## hydrogen in-diffusion at the stepped Mo(321) surface, 1.8 H atoms/nm², from its most stable site up to 2.15 Å deep to that 2.15 to 4.3 Å deep, no tunneling
r²SCAN+rVV10 + harmonic transition-state theory on rescaled rev-vdW-DF2 geometries and vibrations results
log10 k (k in s⁻¹) at 200 °C: 10.9
log10 k (k in s⁻¹) at 300 °C: 11.3
log10 k (k in s⁻¹) at 400 °C: 11.6